DFT results

clean TiN(100), reaction [C5H7O2]* + Mo(NMe2)4 → NMe2* + [C5H7O2]Mo(NMe2)3* (Mo(NMe2)4 = tetrakis(dimethylamido)molybdenum) at a full inhibitor layer of acetylacetone (enol) (bound by Hacac → C5H7O2* + ½ H2; 3.4 per nm²), less one molecule per cell,, 1.78 nm² cell by r2SCAN+rVV10 (remark: an unconfirmed saddle; other bonds change too) -> Bader net atomic charge of the reacting Ti at the saddle point 1.93 e, Bader net atomic charge of the reacting O at the saddle point -1.21 e, Bader net atomic charge of the reacting Mo at the saddle point 2.26 e, Bader net atomic charge of the reacting N at the saddle point -1.16 e
bare (001) face of TiSi2 in the C54 structure (Strukturbericht notation), reaction Hf(NMe2)4 → C8H23HfN4* + H* (by C-H scission; Hf(NMe2)4 = tetrakis(dimethylamido)hafnium) at a full inhibitor layer of butanal (bound by butanal → C4H7O* + H*; 3.8 per nm²), 1.57 nm² cell by r2SCAN+rVV10 (remark: an unconfirmed saddle; the inhibitors move aside, over an unknown barrier; the slab has a lower form) -> Bader net atomic charge of the reacting Ti at the saddle point 1.24 e, Bader net atomic charge of the reacting Si at the saddle point -0.57 e, Bader net atomic charge of the reacting C at the saddle point 0.54 e, Bader net atomic charge of the reacting H at the saddle point -0.43 e
hydroxylated anatase TiO2(001) with 4.7 μ1-OH per nm², etch step HCl(g) → Cl (on 1 Ti) + H (on 1 O) (HCl splitting its H-Cl bond, starting over Ti and O), 1.28 nm² cell by r2SCAN+rVV10 -> QTAIM charge of the reacting Ti atom in the transition state 2.34 e, QTAIM charge of the reacting O atom in the transition state -1.15 e, QTAIM charge of the reacting Cl atom in the transition state -0.55 e, QTAIM charge of the reacting H atom in the transition state 0.51 e